First-principles data

Task: estimate the r²SCAN result for Ru (ruthenium) (space group P63/mmc) ((0001)[1-100] shear with a fixed superimposed hydrostatic pressure of 8 GPa, other stresses relaxed to their hydrostatic values, stress and strain in excess of the hydrostatic preload).
Answer: ρv² of the slowest elastic wave under 12.2% shear strain 31.0 GPa

Task: estimate the HSE06 result for a K_Ga center in hexagonal gallium nitride (μ_tot(q = +1) = 1 μB, μ_tot(q = 0) = 2 μB) (remark: the spin is unsure; may be a broken-symmetry spin state; other motions may carry the capture; the carrier changes its orbital on the way; such barriers missed their lab check, and real ones can be far lower).
Answer: electron capture barrier from Marcus theory (initial charge state +1) 1.53 eV

Task: estimate the rev-vdW-DF2 result for Al(CH3)Cl2 on Al/Sc-terminated Al3Sc(111).
Answer: shortest bond from adsorbate Al to surface Al 2.65 angstrom, d(Al_ads–Sc_surf), shortest 3.15 angstrom, d(Cl_ads–Sc_surf), shortest 2.63 angstrom, d(Cl_ads–Al_surf), shortest 2.78 angstrom, length of the Al–C bond in the adsorbed state 1.96 angstrom and length of the C–H bond in the adsorbed state 1.10 angstrom

Task: estimate the transition-state theory on HSE06-D3(BJ)//r²SCAN+rVV10 result for the reaction Cl* + B2H6 → H* + B2H5Cl on Cl-terminated Si(100)-(2×1), one Cl per surface dimer atom (A = 1.18 nm², P = 10 Pa) (remark: r2SCAN+rVV10 missed its lab check on sticking probabilities).
Answer: base-10 logarithm of the per-site net rate in s⁻¹ at 150 °C, assuming no competing reactions -18.6, base-10 logarithm of the per-site net rate in s⁻¹ at 250 °C, assuming no competing reactions -14.8, base-10 logarithm of the per-site net rate in s⁻¹ at 350 °C, assuming no competing reactions -12.2 and base-10 logarithm of the per-site net rate in s⁻¹ at 450 °C, assuming no competing reactions -10.3

Task: estimate the HSE06 result for a Mn_Si center in sinoite (disilicon dinitride oxide) (lowest-energy configuration for each charge state) (remark: not checked against measurements).
Answer: Ω_rel at q = 0 4.0 Å³

Q: What does PBEsol give for Cu_6/m-ZrO2(-111) (clean surface) (most stable structure located, not reacted with the substrate) (remark: the same calculation in r2SCAN+rVV10 missed its lab check)?
A: The cluster binding energy per atom vs. separated adatoms on the surface (positive = bound) is 1.42 eV, the energy to remove one atom from the cluster as an isolated adatom is 2.02 eV, the energy per atom above the bulk-metal reference is 1.21 eV, the per-atom atomization energy of the supported cluster, to free atoms and the bare surface is 2.86 eV, the reaction energy for dissociation into adsorbed fragments of 4 and 2 atoms is 1.62 eV and the reaction energy for dissociation into adsorbed fragments of 3 and 3 atoms is 2.61 eV.

Q: What does optB88-vdW//rev-vdW-DF2 give for Al(N(CH3)2)2(Me-AMD) adsorbed on the Al/Ni-terminated NiAl(110) surface (Me-amd: N,N'-dimethylacetamidinate) (remark: the same calculation in rev-vdW-DF2 missed its lab check on binding energies)?
A: The G_ads (harmonic), 10 Pa, 200 °C is -0.47 eV, the G_ads (harmonic), 10 Pa, 300 °C is -0.07 eV and the G_ads (harmonic), 10 Pa, 400 °C is 0.32 eV.

Task: estimate the r²SCAN+rVV10 result for TiO2 in the rutile structure with Al on 1 of the Ti sites and H on 1 of the interstitial sites in 8 formula units (most stable configuration found, (101)-oriented film pseudomorphic on SnO2, P1 symmetry) (remark: not checked against measurements; for one orientation of the dopants).
Answer: O-projected weight of the valence band edge 0.96, Ti-projected weight of the conduction band edge 0.93 and O-projected weight of the conduction band edge 0.06

Task: estimate the r²SCAN ΔSCF on r²SCAN+rVV10 geometries result for a C atom (bonded to 3 H and C; C-C 1.53 Å) of intact adsorbed AlEt3 on am-Al2O3 with a surface F concentration of 7.2 at./nm² (θ = 0.90 nm⁻²) (remark: its lab check passed, but had no case like this; one small patch, and a learned potential made the glass; the surface is metastable, as it has a lower form; partly dissociated, with a bond stretched by over 18%; a bond of the surface opens).
Answer: C 1s core ionization energy (relative to the vacuum level of the surface with no adsorbate, calibrated using one experimental peak) 290.96 eV

Task: estimate the HSE06 on r²SCAN geometries result for an O atom (bonded to 2 In and 1 Ga at 1.81 to 2.09 Å) in amorphous In-Ga-Zn oxide (In:Ga:Zn = 2:2:1) (defect-free, quenched sample 2) (remark: such values missed their lab check; a learned potential made the glass).
Answer: oxygen-17 quadrupolar coupling C_Q 5.50 MHz

Task: estimate the r²SCAN+rVV10 result for a 2-atom Pd cluster on bare Ta-terminated θ-TaN(0001) (most stable structure located, not reacted with the substrate) (remark: this method missed its lab check; the program warned about an electronic state; the slab's magnetism may be an artefact).
Answer: cluster binding energy per atom vs. separated adatoms on the surface (positive = bound) 0.00 eV, energy to remove one atom from the cluster as an isolated adatom -0.01 eV and per-atom atomization energy of the supported cluster, to free atoms and the bare surface 5.38 eV

Task: estimate the transition-state theory on ωB97M-V//r²SCAN+rVV10 result for the reaction [C6H5S]* + HfCl4 → Cl* + [C6H5S]HfCl3 at a full inhibitor layer of benzenethiol (bound by PhSH + OH* → C6H5S* + H2O; 4.2 per nm²), less one molecule per cell, on a-HfO2 with an OH site density of 6.7 sites/nm² (A = 1.19 nm², P = 10 Pa) (remark: not checked against measurements; from a constrained structure, not a true saddle; in the adsorbed product the ligand only bridges to the surface; one patch of a glass that a learned potential made; the products lie above the transition state; with estimated vibrations).
Answer: base-10 logarithm of the per-site net rate in s⁻¹ at 150 °C, assuming no competing reactions 0.2, base-10 logarithm of the per-site net rate in s⁻¹ at 250 °C, assuming no competing reactions 3.5 and base-10 logarithm of the per-site net rate in s⁻¹ at 350 °C, assuming no competing reactions 3.5

Task: estimate the r²SCAN ΔSCF on r²SCAN+rVV10 geometries result for an Al atom (in CH3AlCl; bonded to C and Cl, and to 2 Ru of the surface) of reacted AlMeCl2 (split into CH3AlCl (on Ru) and Cl (on Al and Ru)) on bare RuAl(110) surface (θ = 1.00 nm⁻²) (remark: not checked against measurements; other products may be lower).
Answer: core-level Al 2p3/2 binding-energy shift (relative to Al bonded to C and 2 Cl in gaseous AlMeCl2, after adding the adsorbate-free surface's work function) -3.94 eV, initial-state part of the Al 2p3/2 shift (relative to Al bonded to C and 2 Cl in gaseous AlMeCl2, after adding the adsorbate-free surface's work function) -0.86 eV and final-state (screening) part of the Al 2p3/2 shift (relative to Al bonded to C and 2 Cl in gaseous AlMeCl2, after adding the adsorbate-free surface's work function) -3.08 eV

Q: What does HISS + transition-state theory with r²SCAN prefactors give for interstitial H in amorphous In-Zn oxide (In:Zn = 1:3) (mean over sites) (remark: a learned potential made the glass; not checked against measurements)?
A: The lg(k/s⁻¹) of the lowest-barrier H⁺ hop to a different O at 100 °C, charge state +1 is 5.2, the lg(k/s⁻¹) of the lowest-barrier H⁺ hop to a different O at 250 °C, charge state +1 is 7.4 and the lg(k/s⁻¹) of the lowest-barrier H⁺ hop to a different O at 400 °C, charge state +1 is 8.7.

Q: What does PBE0-D3(BJ)//ωB97X-D3(BJ) give for gaseous RhO(OH)⁻ (quartet, anion of: hydroxooxorhodium) (remark: the doublet is spin-contaminated, so the true gap may differ much)?
A: The electronic energy of the doublet relative to the quartet is 0.23 eV.

Task: estimate the PBEsol result for interstitial Cl at the 1/2⟨111⟩ screw dislocation in W (space group Im-3m) (Burgers vector 1/2⟨111⟩, line along ⟨111⟩, one defect per 8.2 Å of line).
Answer: distance between Cl and its closest neighboring atom at the core 2.25 angstrom, Löwdin Q(Cl), core site 0.61 e, distance from the dislocation core center to the most stable site 1.4 angstrom and excess Voronoi volume of the lowest-energy site, evaluated in the undecorated dislocation core 2.8 %

Q: What does DLPNO-CCSD(T)/CBS//B3LYP-D4 plus ωB97M-V/SMD solvation give for the aqueous-phase reaction of two molecules of HF with the low-k SiCOH model cluster Si(OH)3–CH3 that breaks the Si–C bond (extra explicit H2O: 3, etchant: 1 mol/L, preassociated, mechanism: associative) (remark: this method missed its lab check)?
A: The Gibbs energy of activation at 25 °C taken as the largest increase from the reactants or any preceding minimum is 179.5 kJ/mol and the log10 of the Eyring rate constant per bond (s⁻¹) at 25 °C and 1 M preassociated etchant is -18.7.

Q: What does DD-PBE0 on r²SCAN+rVV10 cells give for amorphous ZnSnO3 (remark: a learned potential made the glass)?
A: The calculated E_gap with localized tail states counted is 3.04 eV.

Q: What does PBEsol give for Sr-Ge co-doped wurtzite GaN with 12.5% Sr and 12.5% Ge on the cation sites (zero external stress, random alloy modelled by one Ga36Sr6Ge6N48 SQS, no domain walls) (remark: not checked against measurements; the gap is narrow, which makes responses unsure)?
A: The C11 is 257 GPa, the C12 is 115 GPa, the C13 is 91 GPa, the C33 is 281 GPa and the C44 is 69 GPa.

Task: estimate the LAK ΔSCF on r²SCAN geometries result for a Ga atom (neighbours O at 1.93, 1.97, 1.98 and 2.00 Å; H at 1.62 Å; nearest metal Ga at 2.99 Å; 1.62 Å from the defect) at an O vacancy holding one H (charge -1; as H on metal; the missing O was bonded to 3 Ga; nearest metals Ga at 1.6 Å, In at 1.8 Å, Ga at 2.1 Å, Ga at 3.1 Å and Ga at 3.4 Å) in indium gallium oxide (amorphous, 1 In per 5 Ga) (remark: not checked against measurements; a learned potential made the glass; metals trap two of the electrons, and in HSE06 such forms are almost never as stable as charge +1; without the cell's charged background, about 0.2 eV higher per unit of positive charge).
Answer: Ga 2p XPS binding energy shift vs. the mean over Ga atoms in the defect-free film 0.16 eV

Q: What does TASK on r²SCAN geometries give for Si3Ge (P-4m2) with Ga on 4.17% of the Si sites (1.5×10²¹ cm⁻³) (ordered alloy, periodic array of neutral dopants, site beside 2 Si and 2 Ge, at the undoped r2SCAN lattice, site symmetry mm2, no spin-orbit coupling) (remark: not checked against measurements; another form is close in energy, and other methods may prefer it)?
A: The shift of the valence band maximum on doping, referenced to the host atomic cores is 0.220 eV, the fraction of spectral weight preserved at the valence band edge is 94 %, the gallium character of the valence band edge is 6.5 %, the shift of the conduction band minimum on doping, referenced to the host atomic cores is 0.124 eV, the CBM spectral weight is 98 % and the gallium character of the conduction band edge is 2.5 %.

Q: What does ωB97M-V without VV10//ωB97X-D3(BJ) give for gaseous WF3Cl (name: chlorotrifluorotungsten) (remark: a ground state's spin is unsure)?
A: The μ is 0.74 D.

Task: estimate the CCSD(T)//ωB97X-D3(BJ) result for the metathesis reaction MoOCl4 + SiH2I2 → MoOCl3I + SiH2ClI in the gas phase (remark: not checked against measurements).
Answer: H(products) − H(reactants) at 298 K -19.0 kJ/mol

Q: What does optB88-vdW//rev-vdW-DF2 give for the (100) facet of RhSi (rhodium silicide) (space group Pnma) (outer planes as cut: Rh2/Si/Si/Rh2 at depths of 0.0/1.0/1.8/2.8 Å, axes: 5.6 × 3.1 × 6.4 Å) (remark: not checked against measurements)?
A: The work function φ is 4.79 eV.